Calculated properties

1. IrCl3 on the silicon-terminated IrSi(011) surface, Miller index referred to axes b < a < c: rev-vdW-DF2 (remark: a bond is so stretched that an adsorbate may be little more than its pieces; some starts fell apart, so it may be short-lived) minimum adsorbate–surface Ir–Si distance 2.25 Å, shortest adsorbate-surface Ir-Ir bond length 2.73 Å, minimum adsorbate–surface Cl–Si distance 2.15 Å, minimum adsorbate–surface Cl–Ir distance 2.58 Å, d_max(Ir-Cl) within the adsorbate 2.36 Å